{"compound": "Sr2MnSbO6", "space_group": "I4/m", "system": "neutral vacant O site, O-rich", "method": "r2SCAN+U", "formation energy [eV]": 3.87}
{"compound": "Ba3Fe2O7", "space_group": "Ccce", "system": "neutral vacant O site, O-rich", "method": "r2SCAN+U", "formation energy [eV]": 0.94}
{"compound": "Pb3Ru3O11", "space_group": "Pn-3", "system": "neutral O vacancy, O-rich", "method": "r²SCAN", "formation energy [eV]": 0.00}
{"compound": "CuHg3Br7", "space_group": "R-3", "system": "neutral vacant Hg site, Hg-rich", "method": "r2SCAN+rVV10", "formation energy [eV]": 1.40}
{"compound": "Ba2ZnNiO5", "space_group": "Amm2", "system": "neutral vacant O site, O-rich", "method": "r2SCAN+U", "formation energy [eV]": 0.65}
{"compound": "Nb4PtZn2", "space_group": "Cmmm", "system": "neutral Zn vacancy, Zn-rich", "method": "r²SCAN", "formation energy [eV]": 2.42}
{"compound": "Ti8MoC6Sb2", "space_group": "Cm", "system": "neutral Sb vacancy, Sb-rich", "method": "r²SCAN", "formation energy [eV]": 1.94}
{"compound": "KSr5Mn6O18", "space_group": "P63/mcm", "system": "neutral O vacancy, O-rich", "method": "r²SCAN", "formation energy [eV]": 0.48}